Computed values

formula & symmetry & case & method & remark & result & expt. \\
\hline
monoclinic IrPt$_3$Ge$_4$ & Pm & neutral iridium-on-platinum antisite (IrPt) (site 2 of 3), 32-atom cell, from the pure elements & mBEEF & doubtful: it includes the strain energy of another functional's geometry & formation energy 0.37 eV & - \\
monoclinic TaMo$_3$ & C2/m & (100) slab, 4.7 Å film & DFT (r2SCAN) & - & mean distance to the nearest neighbour 2.550 Å; distance between the film's outermost nuclei 3.177 Å; shortest distance between two atoms 2.470 Å & - \\
orthorhombic Rh$_3$AuZn$_4$ & Pmmm & nickel incorporated on the zinc sublattice (NiZn) (next to 4 Au and 4 Rh), 1 in 16 & DFT (r2SCAN) & - & substitution energy 1.29 eV & - \\
orthorhombic SiC & Amm2 & (010) slab, 9.4 Å film & DFT (r2SCAN) & - & work function 4.51 eV & SiC (phase not stated): work function = 3.5 eV (effective Richardson value, thermionic emission) \\